{"compound": "methylated amorphous SiO₂ model of SiOCH (2.8 × 10¹⁴ Si-CH₃/cm², 1.4 × 10¹⁴ OH/cm²) following chemisorption by O-H* + MoO₂Br₂ → O-MoO₂Br* + HBr", "system": "reaction MoO2Br* + H2 → MoHO2* + HBr, 1.45 nm² supercell, gas pressure 10 Pa", "method": "transition-state theory on optB88-vdW//r2SCAN+rVV10", "remark": "not checked against measurements; one patch of a glass that a learned potential made; the slab may have a lower form", "log10 of the net turnover frequency in s⁻¹ at 150 °C, neglecting competing reactions": -15.1, "log10 of the net turnover frequency in s⁻¹ at 250 °C, neglecting competing reactions": -11.7, "log10 of the net turnover frequency in s⁻¹ at 350 °C, neglecting competing reactions": -9.5, "log10 of the net turnover frequency in s⁻¹ at 450 °C, neglecting competing reactions": -7.8}